DFT results

formula; symmetry; method; remark; result
RuGdO4; C2/c; HSE06; -; "maximum phonon frequency ω_max at Γ (HSE06, no NAC) 785 1/cm; Raman scattering efficiency of the strongest peak above 50 cm⁻¹ (HSE06) 1546.4 10⁻⁹ per cm and steradian; HSE06 Raman efficiency summed over all non-longitudinal modes above 50 cm⁻¹ 4432.5 10⁻⁹ per cm and steradian; area of the dominant Raman line normalised to that of the whole spectrum, from the HSE06 hybrid functional 35 %; position of the strongest Raman peak (HSE06) 785 1/cm"
sodium antimony disulfide; C2/m; HSE06; -; maximum phonon frequency ω_max at Γ (HSE06, no NAC) 334 1/cm
NiCaSi2O6 clinopyroxene; -; HSE06; -; "maximum phonon frequency ω_max at Γ (HSE06, no NAC) 1052 1/cm; HSE06 integrated intensity of the strongest infrared band 1079 km/mol per formula unit; total IR intensity per unit volume (HSE06) 64.00 km/mol per Å³; HSE06 intensity of the strongest IR band as a share of the total IR intensity 15 %"
Fe2TiO5; Cmcm; HSE06; -; "maximum phonon frequency ω_max at Γ (HSE06, no NAC) 801 1/cm; Raman scattering efficiency of the strongest peak above 50 cm⁻¹ (HSE06) 343.2 10⁻⁹ per cm and steradian; HSE06 Raman efficiency summed over all non-longitudinal modes above 50 cm⁻¹ 2032.8 10⁻⁹ per cm and steradian; area of the dominant Raman line normalised to that of the whole spectrum, from the HSE06 hybrid functional 17 %"
CaFeSi2O6; C2/c; HSE06; -; "maximum phonon frequency ω_max at Γ (HSE06, no NAC) 1058 1/cm; HSE06 integrated intensity of the strongest infrared band 1084 km/mol per formula unit; total IR intensity per unit volume (HSE06) 63.03 km/mol per Å³; HSE06 intensity of the strongest IR band as a share of the total IR intensity 15 %"
In2GeSe; I-42d; HSE06+D3; -; maximum phonon frequency ω_max at Γ (HSE06, no NAC) 259 1/cm
CrAg2F8; P-1; HSE06; relaxed again into space group C2/m; "maximum phonon frequency ω_max at Γ (HSE06, no NAC) 667 1/cm; HSE06 integrated intensity of the strongest infrared band 1438 km/mol per formula unit; total IR intensity per unit volume (HSE06) 33.61 km/mol per Å³; HSE06 intensity of the strongest IR band as a share of the total IR intensity 29 %"
Al2Cu2Te3S; C2; HSE06; -; "maximum phonon frequency ω_max at Γ (HSE06, no NAC) 390 1/cm; HSE06 integrated intensity of the strongest infrared band 678 km/mol per formula unit; total IR intensity per unit volume (HSE06) 10.47 km/mol per Å³; HSE06 intensity of the strongest IR band as a share of the total IR intensity 32 %; position of the strongest IR peak (HSE06) 390 1/cm"